{"compound": "α-cristobalite SiO₂(101) with 4.9 F per nm² and adsorbed ClF₃", "system": "coverage 0.61 × 10¹⁴ cm⁻², molecular state", "method": "r²SCAN+rVV10", "shortest nonbonded distance from adsorbate Cl to surface O [Å]": 2.75, "largest change in Cl-F bond length on adsorption [Å]": 0.036}